Calculated properties

compound	space group	system	method	result
Hf3SnO8	P2	holes	r2SCAN + SOC	Seebeck coefficient at room temperature and a carrier concentration of 1e+18 cm⁻³ 734 μV/K; Seebeck coefficient at room temperature and a carrier concentration of 1e+19 cm⁻³ 536 μV/K; Seebeck coefficient at room temperature and a carrier concentration of 1e+20 cm⁻³ 340 μV/K; Seebeck coefficient at room temperature and a carrier concentration of 1e+21 cm⁻³ 161 μV/K
monoclinic Bi₃In₅S₁₂	C2/m, No. 12	p-type conduction	r2SCAN + SOC	Seebeck coefficient at 600 K and a carrier concentration of 1e+18 cm⁻³ 687 μV/K; Seebeck coefficient at 600 K and a carrier concentration of 1e+19 cm⁻³ 489 μV/K; Seebeck coefficient at 600 K and a carrier concentration of 1e+20 cm⁻³ 291 μV/K; Seebeck coefficient at 600 K and a carrier concentration of 1e+21 cm⁻³ 102 μV/K